Simulation summary

Within MACE-MPA-0 (machine-learned potential), ZrHfSiO6 in P3m1, trigonal (remark: without LO-TO splitting) is found to have an ω_max(Γ) of 794 1/cm.
Within GGA-PBEsol, Sn3SeTe2 in P-3m1, trigonal (remark: without LO-TO splitting) is found to have an ω_max(Γ) of 142 1/cm.
Within GGA-PBEsol, ZnNiAs in F-43m, cubic is found to have a second-order elastic constant C44 of 35.06 GPa, a ν_VRH of 0.384, a vL (polycrystal) of 4.742 km/s, a S-wave velocity of the polycrystalline material of 2.056 km/s and a ΘD (elastic) of 282.6 K.
RbCuCoTe2 in I-4m2 was studied in MS-PBEl, where its net spin moment equals 0.54 μB/atom.